Calculations on In2Ga2As3Sb (space group Cm) with r2SCAN yield a computed band gap of 0.00 eV.